Calculated properties

Mg2InBi (Pmmn), mercury substitutional on indium, 1 in 8 | r2SCAN+SOC | DOS near EF (about ±0.4 eV) 0.430 states/eV per atom
BaPdSi3 (I4mm) | HSE06 | DOS near EF (about ±0.4 eV) 0.285 states/eV per atom
IrCuAl2 (Cmme), cadmium substitutional on aluminum (12-fold site), 1 in 24 | HISS | DOS near EF (about ±0.4 eV) 0.036 states/eV per atom
Y4GaAsS2 (P2/m), P substituting for S (site 2 of 2), 1 in 8 | LDA | DOS near EF (about ±0.4 eV) 0.373 states/eV per atom
CoNi2Sn4 (R-3m), Fe substituting for Ni, 1 in 8 | HSE12s | DOS near EF (about ±0.4 eV) 0.327 states/eV per atom | spin polarisation of the electronic states near the Fermi level 2.20 % | largest on-site spin moment 3.352 Bohr magnetons
In3AsSb2 (Cm), neutral native antimony interstitial, 24-atom cell | HSE06 | DOS near EF (about ±0.4 eV) 0.317 states/eV per atom
Cu7Zn (Fm-3m) | rev-vdW-DF2 | DOS near EF (about ±0.4 eV) 0.286 states/eV per atom
LaIrZn (Pnma), neutral lanthanum monovacancy, 24-atom cell | HSE06 | DOS near EF (about ±0.4 eV) 0.361 states/eV per atom
Ca8Pt16Al11GaSi4 (Imm2) | r2SCAN+D3(BJ)-ATM | DOS near EF (about ±0.4 eV) 0.440 states/eV per atom
Pd3CuO6 (R3), neutral hydrogen interstitial defect, 40-atom cell | PBEsol | DOS near EF (about ±0.4 eV) 0.543 states/eV per atom
B8 aluminum phosphide, manganese substitutional on aluminum, 1 in 18 | PBEsol | DOS near EF (about ±0.4 eV) 0.207 states/eV per atom | spin polarisation of the electronic states near the Fermi level -18.49 % | total spin magnetic moment of the cell 2.691 Bohr magnetons | largest on-site spin moment 2.579 Bohr magnetons
Ba8Bi5Te (I-4), Mn substituting for Bi (site 2 of 2), 1 in 10 | r2SCAN | DOS near EF (about ±0.4 eV) 0.221 states/eV per atom | spin polarisation of the electronic states near the Fermi level -28.35 % | total spin magnetic moment of the cell 5.981 Bohr magnetons | largest on-site spin moment 5.232 Bohr magnetons
Mg9InSn2 (P4/mmm), neutral antisite indium on the tin sublattice, 24-atom cell | r2SCAN (remark: doubtful) | DOS near EF (about ±0.4 eV) 0.339 states/eV per atom
YPdGe2 (P21/m), zirconium substitutional on yttrium, 1 in 8 | r2SCAN | DOS near EF (about ±0.4 eV) 0.325 states/eV per atom
ordered ZrI0.5Br2.5 (Amm2), neutral bromine monovacancy (site 2 of 3), 32-atom cell | rVV10 | DOS near EF (about ±0.4 eV) 0.711 states/eV per atom
Pt13Ag3 (Amm2) | HSE06 | DOS near EF (about ±0.4 eV) 0.840 states/eV per atom
NbV2C2 (R-3m), neutral carbon monovacancy, 35-atom cell | WC | DOS near EF (about ±0.4 eV) 0.532 states/eV per atom
Hf6PtAl2 (P-62m), germanium substitutional on aluminum, 1 in 6 | HSE06 | DOS near EF (about ±0.4 eV) 0.566 states/eV per atom
La2Pd5Si2 (P4/mmm), neutral Pd vacancy (12-fold site), 36-atom cell | r2SCAN | DOS near EF (about ±0.4 eV) 0.443 states/eV per atom
Ta2AgAl3 (P63/mmc), neutral antisite silver on the tantalum sublattice, 36-atom cell | r2SCAN-L | DOS near EF (about ±0.4 eV) 0.332 states/eV per atom
anti-ThCr2Si2-type La2BiO2, cadmium substitutional on bismuth, 1 in 5 | HSE06 | DOS near EF (about ±0.4 eV) 0.189 states/eV per atom
AgCu2 (Fd-3m) | BEEF-vdW | DOS near EF (about ±0.4 eV) 0.285 states/eV per atom
Ca2Ag5Zn2 (P4/mmm), neutral Ca interstitial, 36-atom cell | r2SCAN | DOS near EF (about ±0.4 eV) 0.377 states/eV per atom
Co3Cu4Al (P3m1) | PBEsol | DOS near EF (about ±0.4 eV) 0.693 states/eV per atom | spin polarisation of the electronic states near the Fermi level -49.08 % | largest on-site spin moment 1.642 Bohr magnetons
sudovikovite (platinum diselenide), antimony substitutional on platinum, 1 in 9 | r2SCAN-L | DOS near EF (about ±0.4 eV) 0.272 states/eV per atom
YbH2O2Cl (P21/m), hafnium substitutional on ytterbium, 25% Hf | HSEsol | DOS near EF (about ±0.4 eV) 0.282 states/eV per atom
TaNbMo5P7 (P3m1), neutral hydrogen interstitial defect, 42-atom cell | PBEsol | DOS near EF (about ±0.4 eV) 0.411 states/eV per atom
Au3Zn (R-3m), platinum substitutional on gold (next to 9 Au and 3 Zn), 8.33% Pt | PBEsol (remark: doubtful) | DOS near EF (about ±0.4 eV) 0.346 states/eV per atom
Li3BaTa4O12 (Im-3), neutral lithium monovacancy, 40-atom cell | r2SCAN+rVV10 (remark: doubtful: the average over energy may be far from the value at the Fermi level itself, and can even change the other way) | DOS near EF (about ±0.4 eV) 0.106 states/eV per atom
Mn2B (I4/mcm), P substituting for B, 1 in 8 | LDA | DOS near EF (about ±0.4 eV) 1.051 states/eV per atom
Ba2F5 (Ibam), selenium substitutional on fluorine (site 2 of 3), 1 in 20 | HSE06 (remark: doubtful: the average over energy may be far from the value at the Fermi level itself, and can even change the other way) | DOS near EF (about ±0.4 eV) 0.101 states/eV per atom
Sc2Sn3Bi (I41/amd) | OFR2 | DOS near EF (about ±0.4 eV) 0.475 states/eV per atom